Calculated properties

Within r2SCAN+rVV10, CuAl2-type In2Cu [#140] (remark: doubtful: it includes the strain energy of another functional's geometry) is found to have an E_form of -0.03 eV atom⁻¹. rhombohedral CdSnO3 [#155] was studied in DFT-r2SCAN, where its E_form equals -1.60 eV atom⁻¹.